## [Fe(C2H9N2)(OH)(H2O)4]³⁺ in aqueous solution, octahedral, sextet, ligand bound by 1 amine N, protonated at amine N; ligand, in any protonation state: ethylenediamine
ωB97M-V/SMD//B3LYP-D4 with no outer waters results
Fe–N(amine) Wiberg bond index: 0.29
Fe–OH Wiberg bond index: 0.63
minimum Fe–water Wiberg bond order: 0.17
max. WBI(Fe–OH2): 0.23